First-principles data

Formula & Case & Method & Remark & ¹⁷O quadrupolar coupling constant CQ [MHz] & ∫(ρ↑ − ρ↓) dV over the atom's Voronoi cell [electrons] \\
\hline
m-hafnium oxide & rhodium replacing hafnium, charge +2, spin 3/2, about C1 symmetry, nucleus: O with 1 Rh at 1.85 Å and 2 Hf at 2.25 to 2.45 Å, 1.85 Å from the atom with the most spin & r2SCAN on HSE06 geometries & a lower, rearranged state exists & -3.68 & 0.467 \\